DFT results

Calculations on MgCu3S8 (R-3, #148) with r2SCAN meta-GGA yield a lowest of the three principal plasma energies of 3.06 eV, a solar absorption efficiency of a flat surface of 61 %, a negative of the ratio of the real to the imaginary part of the permittivity at 633 nm of 0.00, a reflectance at 633 nm of 7 %, a luminous transmittance in daylight (10 nm film) of 84 % and an absolute reflectance anisotropy between polarizations at 633 nm of 3 points. With r2SCAN+rVV10, we obtain for GeTe (germanium(II) telluride) (Pnma, #62) a me* of 0.24 m_e. With PBEsol with the coupling to phonons, we obtain for Ga2KGe2 (I4/mmm, #139) a linear specific heat coefficient of 3.98 mJ/(mol K²). Calculations on kesterite copper zinc silicon selenide (carriers: holes) with a calculation of masses (PBEsol's bands fitted to HSE06's, with spin-orbit coupling) yield an average effective mass of holes with the HSE06 hybrid functional of 0.77 m_e, a mh* in the lightest direction (HSE06) of 0.67 m_e, a largest principal hole effective mass (HSE06) of 0.83 m_e, a m*_DOS,h (HSE06) of 0.91 m_e, an assured DOS mass md* for holes from HSE06 of 0.66 m_e and a HSE06 hole complexity factor of 1.3. With r2SCAN meta-GGA, we obtain for SrCdSbH (P4/nmm) a total magnetic moment per atom of 0.00 μB per atom. Experiment gives HfSiO4 (I41/amd) a density of 6.97 g/cm³ (hafnon, calculated from X-ray cell, synthetic). With r2SCAN meta-GGA, we obtain for HfSiO4 (I41/amd) a calculated density of 6.97 g/cm3, an E_compound − E_competing phases of -41 meV per atom and an E_coh of 7.19 eV/atom. With DD-r2SCANH with spin-orbit coupling, we obtain for Na2CuAs (Cmcm) a DD-r2SCANH minimum direct gap minus fundamental gap of 0.13 eV. Calculations on beta-silver tetraiodomercurate(II) with DD-r2SCANH with spin-orbit coupling yield a DD-r2SCANH minimum direct gap minus fundamental gap of 0.00 eV. With r2SCAN+rVV10, we obtain for As2O3Te2Cl8 (I4_1/amd, #141) a formation energy of -0.94 eV/atom. With HSE06 hybrid DFT, we obtain for CaNb2O6 (calcium metaniobate) (C2/m, #12) a computed bandgap energy of 5.27 eV. Calculations on RhMg2H2 (I4/mmm, #139) with r2SCAN meta-GGA (remark: the magnetic order is undecided) yield a total magnetic moment per atom of 0.02 μB per atom. Calculations on KMgCl3 (Pm-3m) with the Bethe-Salpeter equation (on r2SCAN's bands) yield a total oscillator strength f_tot of the first bright exciton of 5.95 per nm³, an exciton singlet–triplet splitting of 223.0 meV, a first bright exciton's oscillator strength in its most strongly absorbed polarisation of 6.0 per nm³, a lowest singlet exciton binding energy from the Bethe–Salpeter equation of 0.832 eV and a first bright exciton energy above S1 of 0.000 meV. Calculations on ordered Ga0.25Al0.75N (Pm, #6) with HSE06 hybrid DFT yield an atomic volume of 10.6 A^3/atom. Calculations on Cd2La (P6/mmm, #191) with GGA-PBEsol yield an ωln of 8.0 meV, a clean-limit London penetration depth of 57 nm, an intrinsic coherence length ξ0 of 164 nm, a spread of SC gap Δ(k) over the FS of 68 % and a λep⟨(ħω)²⟩ of 59 meV². Calculations on Ca2SnO4 (Pbam) (gap: HSE06, wavelength: 589, thickness: 500) with r2SCAN with independent particles and HSE06's gap, where absorption reaches 1 per μm (remark: by direct transitions alone, 0.18 eV above the indirect gap) yield a photon energy at which the absorption coefficient reaches 1 μm⁻¹ of 4.68 eV. With derived from perturbation theory for the dielectric response (r2SCAN), we obtain for Bi2PbPo2Te2 (R-3m, #166) a maximum refractive index n over all polarization directions of 5.99 and an average Born effective charge of Pb of 5.99 e. With time-dependent LDA, we obtain for Ru2WB5 (P-6m2, #187) a main EELS peak energy (TDDFT) of 26.7 eV. Calculations on SiO(SO4) (C2/c) with r2SCAN+rVV10 yield an ε(0) of 11.4. With a calculation of effective masses (r2SCAN on HSE06's structure, without spin-orbit coupling), we obtain for beta-gallia a minimum eigenvalue of the hole effective-mass tensor of 2.33 m_e, an effective hole mass mh* along the direction of largest mass of 6.89 m_e, an energy separation to the next band at the valence band maximum of 0.51 eV, a smallest vertical gap to the next band up among states near the conduction band edge of 3.27 eV and a smallest energy separation to the next band among states near the valence band maximum of 0.19 eV. With r2SCAN meta-GGA, we obtain for Tl3Ba (Pm-3m, #221) an atomic volume of 33.0 A^3/atom. Calculations on MgBa2H6 (P-3m1, #164) with r2SCAN meta-GGA yield a me* of 0.42 m_e. With PBEsol, of the electrons alone, at long wavelengths, we obtain for Be7SiN6 (Pmn2_1, #31) an index of refraction (n) of 2.170 and a birefringence of 0.124. Calculations on NaSi5BO12 (P2_1, #4) with HSE06 hybrid DFT yield a computed bandgap energy of 7.33 eV. With r2SCAN meta-GGA, we obtain for WTa2K2O9 (P31m, #157) a formation energy of -2.75 eV/atom. Calculations on CsNbO3 (cesium metaniobate) (Pm-3m, #221) with r2SCAN+rVV10 yield a formation energy of -2.57 eV/atom. Experimentally, Rh2O3 (R-3c) has an optical gap of 1.22 eV (corundum, 298 K, indirect, reflectance). Calculations on Rh2O3 (dirhodium trioxide) (R-3c, #167) with HSE06 hybrid DFT yield a computed bandgap energy of 2.55 eV. With r2SCAN+rVV10, we obtain for SnClF (Pnma) a highest Γ-point phonon frequency without LO–TO splitting of 359 1/cm, a phonon frequency ω of the strongest Raman-active mode with 120 < ω < 400 cm⁻¹ of 224 1/cm, a dS/dΩ of the strongest Raman line within 120–400 cm⁻¹ of 629.6 10⁻⁹ per cm and steradian, a total Raman efficiency S_tot in the 120–400 cm⁻¹ window without LO lines of 1053.5 10⁻⁹ per cm and steradian and an area of the most intense Raman band in the 120–400 cm⁻¹ range as a percentage of the full-spectrum area of 44 %. With r2SCAN meta-GGA, we obtain for Ti3Mg2B2O4 (P-6m2, #187) a calculated density of 4.56 g/cm3, an E_compound − E_competing phases of 46 meV per atom, an E_coh of 6.11 eV/atom and a density of states at the Fermi level of 0.04 per eV per atom. With r2SCAN meta-GGA, we obtain for γ-titanium monoaluminide (P4/mmm, #123) a r2SCAN resistivity of a square wire of width 8 nm at room temperature of 22.5 μΩ·cm and an electronic thermal conductivity at room temperature of 43 W/mK. Calculations on BiCH3Cl2 (Cm, #8) with HSE06 hybrid DFT yield a computed bandgap energy of 3.19 eV. With GGA-PBE, we obtain for SnTiZr (I4/mmm, #139) a formation energy of -0.44 eV/atom. Calculations on Ni2KPo2 (I4/mmm, #139) with r2SCAN meta-GGA yield a formation energy of -0.23 eV/atom.